1. Ba2CaB2O6 in C2/m, -3% biaxial strain in the (001) plane, other dimensions held: HSEsol theoretical smallest direct gap 5.769 eV